Calculated properties

## initially bare Rh(111), after adsorbing 16.1 N per nm², reaction 1/2 N2(g) → N(surface), 0.75 nm² cell
r2SCAN+rVV10 results
remark: this method missed its lab check; a rebuilt layer, which a real surface needn't reach; r2SCAN+rVV10's magnetism here may be an artefact
integral reaction energy at this coverage, averaged from zero coverage: 0.35 eV
mean reaction energy between 12.1 nm⁻² and this coverage: 0.71 eV

## rearranged, otherwise bare β-Si₃N₄(0001) slab with H adatoms at an areal density of 4.0 nm⁻², reaction H(g) → H(surface), lateral cell area of 1.50 nm²
RPBE//r2SCAN+rVV10 results
remark: not checked against measurements; its edge-sharing tetrahedra may be unusually reactive
integral reaction energy at this coverage, averaged from zero coverage: -3.52 eV